Simulation summary

decomposition of adsorbed CH₃NH to adsorbed CH₃ and adsorbed NH on Al/Rh-terminated RhAl(110) by harmonic transition-state theory on RPBE//rev-vdW-DF2 -> log10 of the forward rate constant in s⁻¹ (200 °C) -5.0, log10 of the forward rate constant in s⁻¹ (300 °C) -1.8, log10 of the forward rate constant in s⁻¹ (400 °C) 0.4, log10 of the backward rate constant in s⁻¹ (300 °C, per site at unit coverages) -2.9
HfO₂(1̄11) (monoclinic, fluorinated surface, 18.3 F/nm²), ligand transfer F* + AlCl(CH3)2 → Cl* + AlF(CH3)2, which hands Cl to a top Hf atom (originally bonded to 5 F and 3 O; already with 1 Cl in place of as many F), cell area 1.31 nm² by rev-vdW-DF2//r²SCAN+rVV10 (remark: not checked against measurements; the ligand ends on another atom; the starting surface has a lower form; the surface is metastable, as it has a lower form) -> reaction energy (from the separated reactants to the separated products) 0.07 eV, desorption energy of the gaseous product 0.64 eV
amorphous SiO₂ film surface with an areal OH density of 4.1/nm², reaction O-H* + AlMe3 → O-AlMe2* + CH4 (AlMe3 = trimethylaluminium), 1.45 nm² periodic slab, gas held at 10 Pa by transition-state theory on HSE06-D3(BJ)//r²SCAN+rVV10 (remark: r2SCAN+rVV10 missed its lab check on sticking probabilities; one patch of a glass that a learned potential made; the slab has a lower form) -> log10 of the net rate per site in s⁻¹, ignoring competing reactions (150 °C) 4.5, log10 of the net rate per site in s⁻¹, ignoring competing reactions (250 °C) 4.4, log10 of the net rate per site in s⁻¹, ignoring competing reactions (350 °C) 4.4, log10 of the net rate per site in s⁻¹, ignoring competing reactions (450 °C) 4.3
otherwise clean 2×1 surface of fully strained Si₀.₅Ge₀.₅(001) on Si, in-plane strain −2.0%, reaction BH* → B* + H* (decomposition of an adsorbed fragment; the group's H moves to a surface Si atom that is two bonds from its site) bridging the two atoms of one dimer (Si and Si), surface supercell of 2.36 nm² by r²SCAN+rVV10 (remark: one random arrangement of the alloy) -> length of the new H-Si bond in the product 1.49 Å
clean Cu(110) surface after uptake of 5.6 H atoms/nm², cell area 0.72 nm² by r²SCAN+rVV10 -> mean Bader charge before the modification (surface Cu bonded to 1 H of the added atoms) -0.01 e, mean Bader charge after the modification (surface Cu bonded to 1 H of the added atoms) 0.11 e, mean length of the intact back bonds to Cu before the modification (surface Cu bonded to 1 H of the added atoms) 2.493 Å, mean length of the intact back bonds to Cu after the modification (surface Cu bonded to 1 H of the added atoms) 2.508 Å
reaction Ti(N(CH3)2)3(NH3)(Cp)* → Ti(N(CH3)2)3(Cp)* + NH3* on N/Ti-terminated TiN(100) by RPBE//rev-vdW-DF2 (remark: this method puts whole depositions too far uphill) -> reaction energy (each species adsorbed separately) -1.47 eV
dissociative attachment process e + IrO₂Br → Br + IrO₂⁻ in the gas phase by PBE0-D3(BJ)//ωB97X-D3(BJ) (remark: not checked against measurements) -> thermochemical threshold energy at 0 K -0.40 eV
InGaZnO₄ (amorphous), O atom (bonded to 2 In and 1 Ga at 1.88 to 2.22 Å), non-defective cell, melt-quench realization 1 by HSE06 on r²SCAN geometries (remark: such values missed their lab check; a learned potential made the glass) -> quadrupole coupling C_Q of ¹⁷O 4.43 MHz
the reaction TiF4* → TiF3* + F* on Si-terminated C54-TiSi2(111) precovered with 17.6 Ti per nm², 1.36 nm² cell by rev-vdW-DF2 (remark: this method missed its lab check on clean surfaces' barriers; the saddle has no imaginary mode on a rigid slab; it binds differently on the clean surface) -> energy of the transition state less that on the clean surface, both relative to the gas -4.41 eV
reaction RuO(cymene)* → Ru(cymene)* + O* on Ru(10-15), cymene: p-cymene by rev-vdW-DF2 (remark: this method missed its lab check; a bond is so stretched that an adsorbate may be little more than its pieces; the barrier may be far too high, as the path may not begin at the reactant's lowest pose) -> activation barrier from the adsorbed reactant 0.49 eV
ZrO₂:Ga,F (P21/c monoclinic) with 6.25% cation-site Ga and 3.12% anion-site F, cell and ions relaxed to zero stress, single Zr₃₀Ga₂O₆₂F₂ SQS cell by r²SCAN+rVV10 -> effective coordination number of Ga 5.6, mean bond length of Ga 1.998 Å, effective coordination number of Zr 6.6, mean bond length of Zr 2.136 Å, effective coordination number of O 3.4, mean bond length of O 2.127 Å
α-AlF₃(112̄0), reaction Al(acac)* + 2 F* → Al vacancy + AlF2(acac)(g) at a top Al atom (originally bonded to 5 F), cell area 1.39 nm² by ωB97M-V//r²SCAN+rVV10 (remark: not checked against measurements) -> desorption energy of the etch product 4.42 eV